Simulation summary

When a neutral La-site vacancy (V(La)) in Mg2LaZn4 (space group I4/mmm, #139) (28 atoms per supercell) is calculated with PBEsol, the density of electronic states g(E) within roughly 0.4 eV on either side of the Fermi level is 0.349 states/eV per atom.

We ran vdW-DF2 on a neutral Sr-site vacancy (V(Sr)) (next to 6 Cu, 1 Ga and 6 Sr) in Sr4Cu3Ga (space group Pmm2, #25) (32 atoms per supercell) and found that its density of electronic states g(E) within roughly 0.4 eV on either side of the Fermi level is 0.641 states/eV per atom.

When VSn2TaTe2Se6 (space group Pm, #6) is calculated with rev-vdW-DF2, the total magnetic moment per atom is 0.04 μB/atom.

When the (001) surface of HfCoSi2 (space group Cmcm) (5.8 Å film) is calculated with r²SCAN, the specific surface energy is 1.73 J m-2.

When a neutral Al-site vacancy (V(Al)) in Li2TlAlSe4 (space group I-4, #82) (40 atoms per supercell) is calculated with r²SCAN, the net spin magnetic moment per cell is 1 Bohr magnetons and the maximum spin magnetic moment on a single atom is 0.291 Bohr magnetons.

When a neutral Sr-site vacancy (V(Sr)) in SrCa2Al (space group P4/mmm, #123) (32 atoms per supercell) is calculated with PBEsol, the density of electronic states g(E) within roughly 0.4 eV on either side of the Fermi level is 0.978 states/eV per atom.

We ran r²SCAN on a neutral Ti-site vacancy (V(Ti)) in CrTiHfN3 (space group P3m1, #156) (relative to the pure elements, supercell of 24 atoms) (remark: not the ground state) and found that its formation enthalpy is 2.78 eV.

We ran HSE06 on YLuO3(0001) (space group R-3, #148) (9.9 Å thick film) and found that its mean nearest-neighbour distance is 2.152 Å, its height difference between the highest and lowest nuclei in the film is 8.510 Å and its shortest interatomic distance is 2.057 Å.